[r2SCAN] RbSn (I4₁/acd): mean electron effective mass = 0.52 m_e
[r2SCAN+rVV10] Na₂CaI₂Br₂ (C2/m): mean electron effective mass = 0.68 m_e
[r2SCAN] DyErO₂Te (P2₁/m): mean electron effective mass = 0.63 m_e
[r2SCAN] Sr4Zr4O11 (Pm): mean electron effective mass = 1.10 m_e